First-principles data

## Mo(110) (clean surface), reaction C3H4F3S* → C3H4F3* + S* at a full inhibitor layer of CF3C2H4SH (bound by CF3C2H4SH → C3H4SF3* + ½ H2; 5.9 per nm²), supercell area of 1.54 nm²
optB88-vdW//r²SCAN+rVV10 results
remark: r2SCAN+rVV10 missed its lab check on layers' densities and losses; the top and products are at different molecules of the layer
ΔE‡: 0.58 eV

## amorphous HfO2 with 6.7 F per nm², reaction MoO2Cl2 → MoO2Cl* + Cl* at a full inhibitor layer of (dimethylamino)trimethylsilane (bound by SiMe3(NMe2) + F* → C2H6N* + SiC3H9F; 2.5 per nm²), less one molecule per cell,, 1.19 nm² cell, gas at 10 Pa
transition-state theory on HSE06-D3(BJ)//r²SCAN+rVV10 results
remark: not checked against measurements; one patch of a glass that a learned potential made; the product can fall back, so it assumes a further step that takes 1 s; the slab has a lower form; with estimated vibrations
log10 of the net turnover frequency in s⁻¹ at 250 °C, neglecting competing reactions: -3.0
log10 of the net turnover frequency in s⁻¹ at 400 °C, neglecting competing reactions: -5.1
log10 of the net turnover frequency in s⁻¹ at 550 °C, neglecting competing reactions: -6.6

## Cu(100)-c(2×2)-Cl (fourfold hollow sites), reaction HfCl4 → HfCl4 (which only trades Cl with the surface, and is left with no bond to it), supercell area of 1.01 nm²
r²SCAN+rVV10 results
remark: this method missed its lab check on barriers
activation barrier relative to the adsorbed state: 1.07 eV
transition-state energy referenced to the reactants at infinite separation: 0.61 eV

## clean TiN(100) surface, reaction [C4H7O]* + Mo(CO)6 → [C4H7O]Mo(CO)5* + CO at a full inhibitor layer of butanal (bound by butanal → C4H7O* + ½ H2; 5.6 per nm²), supercell area of 1.78 nm²
optB88-vdW//r²SCAN+rVV10 results
remark: not checked against measurements
ΔEr for forming the adsorbed products from the non-interacting reactants: 1.65 eV

## amorphous Al2O3 with 7.2 OH per nm², reaction Mo(CO)6 → Mo(CO)5* + CO at a full inhibitor layer of trimethoxy(phenyl)silane (bound by SiPh(OMe)3 + H* → SiC8H11O2* + CH4O; 1.8 per nm²), 1.11 nm² cell
r²SCAN+rVV10 results
remark: one patch of a glass that a learned potential made; the slab has a lower form
atoms-in-molecules (AIM) charge of the reacting O atom at the transition state: -1.44 e
atoms-in-molecules (AIM) charge of the reacting Mo atom at the transition state: 1.47 e
atoms-in-molecules (AIM) charge of the reacting C atom at the transition state: 1.15 e

## bare Ru(0001), reaction Ru(tmm)(CO)3 → Ru(tmm)(CO)2* + CO* (Ru(tmm)(CO)3 = tricarbonyl(trimethylenemethane)ruthenium) at a full inhibitor layer of butyltrihydroxysilane (bound by Si(nBu)(OH)3 → SiC4H11O3* + ½ H2; 5.1 per nm²), less one molecule per cell,, 1.57 nm² cell, gas at 10 Pa
transition-state theory on r²SCAN+rVV10 results
remark: not checked against measurements; from a constrained structure, not a true saddle; the reference layer relaxed to a lower form; the top may be a constrained point on the way into the layer; with estimated vibrations
log10 of the frequency factor for reaction of the adsorbed molecule in s⁻¹ at 250 °C: 12.1
log10 of the rate constant from the adsorbed state in s⁻¹ at 250 °C: 4.3

## amorphous Si3N4 film surface with NH2 and NH site densities of 4.3 and 4.3 nm⁻², respectively, reaction N-H* + MoCp2H2 → N-MoH2(C5H5)* + CpH (MoCp2H2 = bis(cyclopentadienyl)dihydridomolybdenum) at a full inhibitor layer of acetic acid (bound by AcOH + NH2* → C2H3O2* + NH3; 4.3 per nm²), supercell area of 1.16 nm²
HSE06-D3(BJ)//r²SCAN+rVV10 results
remark: not checked against measurements; its edge-sharing tetrahedra may be unusually reactive; one patch of a glass that a learned potential made; other bonds change too; the slab has a lower form
ΔEr for forming the adsorbed products from the non-interacting reactants: 1.34 eV
reaction energy from the separated reactants to the separated products: 2.28 eV

## amorphous SiO2 film surface with an areal OH density of 4.1/nm², MoO2Cl2 adsorbed on a full inhibitor layer of phenylphosphonic acid (bound by PhPO3H2 + OH* → PC6H6O3* + H2O; 3.4 per nm²), less one molecule per cell,, supercell area of 1.45 nm²
r²SCAN+rVV10 results
remark: one patch of a glass that a learned potential made; the slab has a lower form
d_min(Cl_molecule–H_surface): 2.50 Å
shortest distance from the molecule's Mo to an inhibitor's O: 2.11 Å
height of the precursor Mo atom above the topmost heavy atom of the undisturbed layer: -2.0 Å
net QTAIM (Bader) charge of the adsorbed species: -0.11 e